Simulation summary

orthorhombic MgRb2HF3(1 0 0) surface in Immm, 4.0 Å thick film by MS0 => electron affinity (EA) 0.49 eV
monoclinic Se2S in P21, Cl-on-Se substitution (site 2 of 2), on 1 of 24 sublattice sites by r²SCAN+D3(BJ) => substitutional energy 0.58 eV
Ta2AlC MAX phase in P63/mmc, As substituting for Al, 1 in 8 by r²SCAN (remark: doubtful) => substitutional energy 1.09 eV
Sn3S4Se2 in R3, sheet, 1 layer by r²SCAN+D3(BJ) => cleavage energy 0.29 J m-2
tetragonal AlCo6Ge in P4/mmm, neutral Co-site vacancy (site 3 of 3), 32-atom host supercell by GGA-PBEsol => DOS near E_F (about ±0.4 eV) 1.185 states/eV per atom, spin polarization near the Fermi level -62.51 %, total spin moment per cell 29.72 Bohr magnetons, maximum site-projected spin moment 1.738 Bohr magnetons
HfNAt, two-dimensional structure by r²SCAN => electron affinity (EA) 3.78 eV
tetragonal Al3Ru4W in I4/mmm by GGA-PBEsol => DOS near E_F (about ±0.4 eV) 0.384 states/eV per atom
In6P4AsSb in P3m1, Ge substituting for As, 1 in 4 by AM05 (remark: doubtful) => total spin moment per cell 0.001 Bohr magnetons, maximum site-projected spin moment 0.000 Bohr magnetons